First-principles data

- orthorhombic Ba2AlInO5 (Fmm2): r2SCAN+D3(BJ) (remark: doubtful: the cell and its end members may not have kept one structure) energy of mixing from Ba2In2O5 and Ba2Al2O5 in the I-42m structure -11.01 meV/atom